Formula  Symmetry  Functional  Average electron effective mass [m0]
La5Ta2O12  C2/m, monoclinic  r2SCAN  6.40